compound  system  theory  remark  transition level ε(+/0) measured down from the CBM [eV]  transition level ε(0/−) measured down from the CBM [eV]  transition level ε(+/−) measured from the VBM [eV]  transition level ε(+/0) measured from the VBM [eV]  transition level ε(0/−) measured from the VBM [eV]
single N-for-O substitution in a low-density model of amorphous InGaZnO4 at 4.75 g/cm³  threefold O site in the pristine host, with Ga at 1.82 Å and In at 2.07 and 2.17 Å  HSE06 (relaxed in HSE06)  a learned potential made the glass; not checked against measurements, and a related check on crystals missed; one site in one model  1.69  0.45  1.69  1.08  2.31